Calculated properties

| Compound | System | Method | Remark | Schottky barrier height change for electrons relative to the clean interface [eV] |
|---|---|---|---|---|
| As in place of Si at the interface of WSi2(110) on Si(001) | 1.12×10¹⁴ per cm² | hybrid DFT (HSE06) | a nearly equal site gives another shift; an idealized interface; the same calculation in r2SCAN failed its lab check | -0.29 |
| H as an interstitial at the interface of Ti5Si3(10-11) on Si(001) | 1.69×10¹⁴ per cm² | DFT (r2SCAN) | an idealized interface; this method failed its lab check | -0.01 |